Compound & Space group & Case & Functional & Remark & Dissolution energy neglecting zero-point vibrations [eV] & Heat of solution with the ZPE correction calculated in r2SCAN [eV] \\
\hline
TaC & Fm$\bar{3}$m & interstitial fluorine atom, most stable site, F takes a site of C and pushes that atom out, F next to 6 Ta and 4 C, host C displaced off the lattice sites, F taken from F2 gas & r2SCAN+rVV10 on rescaled r2SCAN geometries & not checked against measurements & 2.56 & 2.59 \\